{"compound": "bare W(110) surface", "system": "reaction [C5H14NSi]* + Hf(OiPr)4 → OiPr* + [C5H14NSi]Hf(OiPr)3* (Hf(OiPr)4 = tetraisopropoxohafnium) at a full inhibitor layer of (dimethylamino)trimethylsilane (bound by SiMe3(NMe2) → SiC5H14N* + ½ H2; 2.0 per nm²), cell footprint 1.48 nm², gas pressure set to 10 Pa", "method": "transition-state theory on rev-vdW-DF2//r²SCAN+rVV10", "remark": "not checked against measurements; the product can fall back, so it assumes a further step that takes 1 s; with estimated vibrations", "log10 of the net rate per site in s⁻¹ at 150 °C, ignoring competing reactions": -26.6, "log10 of the net rate per site in s⁻¹ at 250 °C, ignoring competing reactions": -22.9, "log10 of the net rate per site in s⁻¹ at 350 °C, ignoring competing reactions": -21.9}
{"compound": "surface reaction CH₂CHCH_ads → CHCHCH_ads + H_ads on IrAl(110), Al/Ir termination", "method": "r²SCAN+rVV10//rev-vdW-DF2", "remark": "not checked against measurements", "energy change of the surface reaction, each species adsorbed on its own [eV]": -0.50}
{"compound": "bare Ru(0001) surface", "system": "reaction AlMe3 → AlMe2* + Me* (AlMe3 = trimethylaluminium) at a full inhibitor layer of aniline (bound by aniline → C6H6N* + ½ H2; 1.9 per nm²), less one molecule per cell,, cell footprint 1.57 nm², gas pressure set to 10 Pa", "method": "transition-state theory on rev-vdW-DF2//r²SCAN+rVV10", "remark": "not checked against measurements; other bonds change too; with estimated vibrations", "log10 of the net rate per site in s⁻¹ at 150 °C, ignoring competing reactions": 4.5, "log10 of the net rate per site in s⁻¹ at 250 °C, ignoring competing reactions": 4.4, "log10 of the net rate per site in s⁻¹ at 350 °C, ignoring competing reactions": 4.4}
{"compound": "amorphous Ga-Zn oxide (Ga:Zn = 1:1)", "system": "O atom (bonded to 2 Ga and 1 Zn; 3.25 Å from the defect) at interstitial H (charge +1; as a hydroxyl; nearest metals Ga at 2.4 Å, Ga at 2.5 Å, Ga at 2.5 Å, Zn at 2.6 Å and Zn at 2.7 Å)", "method": "LAK on r²SCAN geometries", "remark": "such values missed their lab check; a learned potential made the glass", "¹⁷O C_Q [MHz]": 6.03}
{"compound": "zinc impurity at the CSL Σ5 (310)[001] symmetric tilt boundary in fcc copper", "system": "1 solute atom per 0.81 nm²", "method": "DFT-PBEsol", "remark": "only its sign in r2SCAN was checked against measurements", "Rice-Wang change in work of separation per solute atom, solute at its most stable site on either fracture surface (negative if embrittling) [eV]": -0.17}
{"compound": "gaseous MgCl(OEt)", "system": "name: chloro(ethoxo)magnesium", "method": "ωB97M-V//ωB97X-D3(BJ)", "O(2p) character of the hole left by vertical ionisation [%]": 71, "H(1s) character of the hole left by vertical ionisation [%]": 18, "C(2p) character of the hole left by vertical ionisation [%]": 7, "rms radius of the hole orbital for vertical ionization [Å]": 1.4}
{"compound": "titanium monoaluminide", "space_group": "P4/mmm", "system": "L10 structure, in tension along [001], other stresses relaxed", "method": "DFT-r2SCAN", "remark": "past the first instability in r2SCAN", "elastic strain energy per atom under a tensile strain of 35% [meV/atom]": 612.0, "elastic strain energy per atom under a tensile strain of 37.5% [meV/atom]": 681.6, "elastic strain energy per atom under a tensile strain of 40% [meV/atom]": 750.9, "elastic strain energy per atom under a tensile strain of 42.5% [meV/atom]": 819.5, "elastic strain energy per atom under a tensile strain of 45% [meV/atom]": 886.7}
{"compound": "aqueous cleavage of the Si-N bond of Si(NH2)2F-NHSiH3 (a cluster model of silicon nitride) by NH2OH (by its O)", "system": "associative pathway, 3 additional explicit waters, etchant concentration 1 mol/L", "method": "r²SCAN-D4/SMD//B3LYP-D4", "remark": "this method missed its lab check", "Gibbs free energy of the fourth intermediate (adduct) relative to the separated reactants at 25 °C [kJ mol⁻¹]": -11.2, "Gibbs energy of the fifth transition state relative to the separated reactants (Si-O forms, 25 °C) [kJ/mol]": 19.5, "G(fifth intermediate, adduct) − G(separated reactants) at 25 °C [kJ mol⁻¹]": -46.5, "INT6 adduct free energy at 25 °C referenced to infinitely separated reactants [kJ mol⁻¹]": 3.1, "Gibbs free energy change ΔG from the free reactants to the 7th intermediate (adduct) at 25 °C [kJ mol⁻¹]": -3.8, "Gibbs energy of the eighth transition state relative to the separated reactants (Si-N breaks, 25 °C) [kJ/mol]": 1.7}
{"compound": "Ti adsorbed on free-standing single-layer 2H-WS₂", "method": "r²SCAN+rVV10", "remark": "the same atoms are lower as another defect; not checked against measurements", "binding energy of the free neutral atom to the sheet (positive if bound) [eV]": 1.90}
{"compound": "(1̄11)-oriented β-ZrF₄ surface", "system": "reaction Zr(PMe3)* + PMe3(g) → Zr(PMe3)2* at a top Zr atom (originally bonded to 6 F), 1.80 nm^2 surface supercell", "method": "HSE06-D3(BJ)//r²SCAN+rVV10", "remark": "not checked against measurements; a state may be metastable", "reaction energy for uptake of the ligand [eV]": -0.67}
{"compound": "indium gallium zinc oxide", "space_group": "P2/m", "system": "vacancy–vacancy defect pair (V_O–V_O), ordered-cation model, O site with local environment In×3, Zn×1, mean 2.12 Å, and O site with local environment In×3, Zn×1, mean 2.12 Å, N↑ − N↓ equivalent to 1 μB at q = +1 and 0 μB at q = 0, q = 0 not in its lowest-energy configuration but a metastable one", "method": "DFT-r2SCAN", "remark": "one charge is never the lowest (negative U); one charge would lose its carrier to a band; from an extrapolated curve; such barriers missed their lab check, and real ones can be far lower", "ΔEb for e⁻ capture (Marcus), initial charge state +1 [eV]": 0.33, "Marcus barrier for hole capture in charge state 0 [eV]": 0.32}
{"compound": "cubic Y2O3", "space_group": "Ia-3", "system": "interstitial As, with the pure elements as reservoirs", "method": "DFT-HSE06", "remark": "a lower state may be missing; an unsure finite-size correction; not checked against measurements", "defect formation energy of the +5 charge state for EF at the valence band edge [eV]": -6.18}
{"compound": "Al-terminated RuAl(100) with an adlayer of H atoms", "system": "cell cross-section 1.07 nm^2", "method": "r²SCAN+rVV10//rev-vdW-DF2", "remark": "not checked against measurements; lies above a mixture of thinner and denser layers in rev-vdW-DF2", "average formation energy per adsorbed species at 3.7 per square nanometre, relative to H₂ in the gas phase [eV]": -0.21, "average formation energy per adsorbed species at 7.4 per square nanometre, relative to H₂ in the gas phase [eV]": -0.23, "average formation energy per adsorbed species at 11.2 per square nanometre, relative to H₂ in the gas phase [eV]": -0.26, "average formation energy per adsorbed species at 14.9 per square nanometre, relative to H₂ in the gas phase [eV]": -0.26}
{"compound": "amorphous Si₃₆O₇₅H₆ cell representing SiO₂ with one OH per six silicon atoms", "system": "one HF molecule", "method": "transition-state theory on r²SCAN+rVV10", "remark": "not checked against measurements; the glass is a bond-switching model; may hold only below about 10^1 Pa; uncertain by an order of magnitude or more; a real film may be far more permeable; in some cells a lower path may be missing", "common logarithm of the infinite-dilution permeability in mol m⁻¹ s⁻¹ Pa⁻¹ at T = 25 °C (median of 5 supercells)": -15.4}
{"compound": "gaseous GaMe2(NiPr2)", "system": "name: (diisopropylamido)dimethylgallium", "method": "ωB97M-V//ωB97X-D3(BJ)", "N(2p) character of the hole left by vertical ionisation [%]": 72, "C(2p) character of the hole left by vertical ionisation [%]": 14, "Ga(4p) character of the hole left by vertical ionisation [%]": 7, "rms radius of the hole orbital for vertical ionization [Å]": 1.6}
{"compound": "CH₃-terminated Si(111) (one CH₃ per top-layer Si)", "system": "etch step (*Si)3Si(CH3) + HF(g) + H2O(g) → (*Si)2SiF(CH3) + *SiH + H2O(g) (HF breaking the Si-Si back bond, with H2O as the proton's relay), supercell cross-section 1.15 nm²", "method": "transition-state theory on HSE06-D3(BJ)//r²SCAN+rVV10 with a CCSD(T) cluster correction", "remark": "r2SCAN+rVV10 missed its lab check on barriers", "log10 of the rate constant in s⁻¹ for reaction from the adsorbed state at 25 °C": -48.7, "log10 of the rate constant in s⁻¹ for reaction from the adsorbed state at 250 °C": -23.8, "log10 of the rate constant in s⁻¹ for reaction from the adsorbed state at 600 °C": -10.6}